Relaxed structures from a DFT study of Co(iPr-dad)2 adsorbed on Si-terminated CoSi2(111) precovered with 0.7 iPr-dad per nm²

They can include metastable forms and reference structures, such as a clean host or a free molecule. Learned potentials proposed many of the starting structures, and made any amorphous part.

A slab (C24Co49H48N6Si96, net moment 0.5 μB), relaxed in rev-vdW-DF2 with the first 72 atoms held:
223
Lattice="13.1029 0 0 -6.5515 11.3475 0 0 0 32.5" pbc="T T F"
Si 4.368 0 6
Si 10.919 0 6
Si 1.092 1.891 6
Si 7.643 1.891 6
Si -2.184 3.783 6
Si 4.368 3.783 6
Si 1.092 5.674 6
Si 7.643 5.674 6
Si -2.184 7.565 6
Si 4.368 7.565 6
Si -5.46 9.456 6
Si 1.092 9.456 6
Co 2.184 0 6.772
Co 8.735 0 6.772
Co -1.092 1.891 6.772
Co 5.46 1.891 6.772
Co 2.184 3.783 6.772
Co 8.735 3.783 6.772
Co -1.092 5.674 6.772
Co 5.459 5.674 6.772
Co -4.368 7.565 6.772
Co 2.184 7.565 6.772
Co -1.092 9.456 6.772
Co 5.459 9.456 6.772
Si 0 0 7.544
Si 6.551 0 7.544
Si 3.276 1.891 7.544
Si 9.827 1.891 7.544
Si 0 3.783 7.544
Si 6.551 3.783 7.544
Si -3.276 5.674 7.544
Si 3.276 5.674 7.544
Si 0 7.565 7.544
Si 6.551 7.565 7.544
Si -3.276 9.456 7.544
Si 3.276 9.456 7.544
Si 2.184 0 9.088
Si 8.735 0 9.088
Si -1.092 1.891 9.088
Si 5.46 1.891 9.088
Si 2.184 3.783 9.088
Si 8.735 3.783 9.088
Si -1.092 5.674 9.088
Si 5.459 5.674 9.088
Si -4.368 7.565 9.088
Si 2.184 7.565 9.088
Si -1.092 9.456 9.088
Si 5.459 9.456 9.088
Co 0 0 9.861
Co 6.551 0 9.861
Co 3.276 1.891 9.861
Co 9.827 1.891 9.861
Co 0 3.783 9.861
Co 6.551 3.783 9.861
Co -3.276 5.674 9.861
Co 3.276 5.674 9.861
Co 0 7.565 9.861
Co 6.551 7.565 9.861
Co -3.276 9.456 9.861
Co 3.276 9.456 9.861
Si 4.368 0 10.633
Si 10.919 0 10.633
Si 1.092 1.891 10.633
Si 7.643 1.891 10.633
Si -2.184 3.783 10.633
Si 4.368 3.783 10.633
Si 1.092 5.674 10.633
Si 7.643 5.674 10.633
Si -2.184 7.565 10.633
Si 4.368 7.565 10.633
Si -5.46 9.456 10.633
Si 1.092 9.456 10.633
Si -0.001 0.005 12.176
Si 3.286 1.907 12.184
Si 9.83 1.895 12.177
Si 0.005 3.798 12.187
Si 6.553 3.784 12.183
Si 3.276 5.678 12.181
Si 9.802 5.673 12.185
Si 0.004 7.561 12.182
Si 6.529 7.562 12.185
Si 3.281 9.436 12.188
Si -3.275 9.457 12.179
Si 0.01 11.326 12.186
Co 4.367 0.004 12.929
Co 10.919 0 12.921
Co 1.095 1.894 12.925
Co 7.646 1.884 12.923
Co -2.187 3.791 12.931
Co -2.186 7.561 12.916
Co -5.462 9.459 12.923
Co 4.384 3.806 12.955
Co 1.105 5.692 12.962
Co 7.612 5.675 12.965
Co 4.353 7.546 13.004
Co 1.106 9.428 12.96
Si 2.185 0.009 13.71
Si -1.091 1.896 13.7
Si 5.468 1.888 13.697
Si 2.188 3.787 13.702
Si 8.73 3.781 13.706
Si -1.095 5.678 13.708
Si 8.727 7.567 13.689
Si -1.094 9.451 13.699
Si 5.461 9.457 13.691
Si 2.191 11.338 13.697
Si 5.453 5.676 13.817
Si 2.182 7.56 13.813
Si 10.923 0.014 15.224
Si 1.086 1.88 15.233
Si 7.651 1.881 15.223
Si 10.913 3.78 15.239
Si -2.199 7.57 15.218
Si -5.436 9.497 15.219
Si -2.202 11.345 15.236
Si 4.39 3.765 15.258
Si 1.095 5.667 15.27
Si 7.629 5.68 15.277
Si 4.351 7.547 15.316
Si 1.098 9.431 15.274
Co 2.181 0.009 16.027
Co 8.728 0.002 15.998
Co 5.458 1.869 15.997
Co 12.004 1.886 16.004
Co 2.183 3.762 15.995
Co 8.734 3.78 16.004
Co -1.093 5.671 16.012
Co -4.365 7.573 15.983
Co -1.106 9.466 15.998
Co 5.467 9.45 15.974
Co 5.429 5.665 16.229
Co 2.158 7.556 16.213
Si 6.569 3.705 16.638
Si -0.008 3.763 16.649
Si 3.273 1.889 16.702
Si 9.827 1.882 16.7
Si 3.258 5.552 16.732
Si -3.268 5.68 16.67
Si -0.1 7.589 16.651
Si 6.618 7.639 16.664
Si -3.279 9.453 16.698
Si 3.302 9.532 16.654
Si -0.008 11.342 16.659
Si 6.542 11.343 16.692
N 2.752 6.566 18.146
N 5.932 6.683 18.076
H 7.615 5.482 18.357
H 0.941 5.555 18.371
H 7.538 2.114 18.722
C 3.646 7.406 18.837
C 4.987 7.468 18.808
C 1.674 6.023 19.047
C 6.899 6.003 19.014
H 9.845 3.22 19.228
H 5.564 4.298 19.248
H 0.728 7.991 19.239
H -0.873 2.6 19.253
H 8.147 7.779 19.258
H 0.105 11.153 19.251
H 2.694 4.124 19.371
H 5.429 8.265 19.414
H 5.321 1.882 19.453
H 3.156 8.148 19.474
C 8.133 1.881 19.612
C 9.42 2.419 19.839
H 4.378 0.455 19.918
C 6.168 4.975 19.871
C 7.696 6.987 19.874
C 0.957 7.105 19.853
H 12.404 0.993 19.971
C 2.254 4.944 19.961
C 5.234 1.086 20.207
C -0.685 2.07 20.2
H 0.002 6.7 20.219
C 6.506 0.236 20.266
H 6.898 4.369 20.428
H 8.515 6.439 20.367
N 7.71 1.037 20.549
H 0.326 2.338 20.545
H -1.97 4.503 20.585
H 1.455 4.523 20.59
H 3.028 5.365 20.621
H 5.499 5.47 20.593
H 1.541 7.426 20.73
H 7.081 7.444 20.665
N 10.047 1.901 20.902
H -0.965 9.736 20.895
H 5.015 1.548 21.183
C -0.173 10.418 21.24
C 11.377 2.434 21.26
H 0.77 9.854 21.298
C -1.774 3.945 21.515
H 3.506 9.125 21.572
H 4.96 11.127 21.581
H 5.223 8.672 21.76
H -0.807 4.289 21.914
Co 8.903 0.958 22.019
H 11.641 1.945 22.209
H 10.544 4.191 22.245
C 4.375 9.18 22.244
H -0.425 10.76 22.255
H 7.634 3.379 22.517
C 4.721 10.643 22.538
H 5.986 1.57 22.984
H 6.822 10.341 22.963
N 10.09 0.004 23.06
H 4.131 8.636 23.169
C 7.133 3.303 23.492
H 6.255 3.967 23.486
C 5.938 10.766 23.46
N 7.874 0.98 23.586
H 12.699 0.471 23.7
C 6.71 1.855 23.767
H 7.835 3.648 24.268
C 3.07 11.014 24.273
H 5.791 10.222 24.405
C 8.396 0.264 24.587
H 3.591 10.319 24.934
C 6.013 1.727 25.119
H 5.122 2.37 25.124
H 5.685 0.696 25.314
H 7.918 0.174 25.563
H 6.664 2.052 25.945
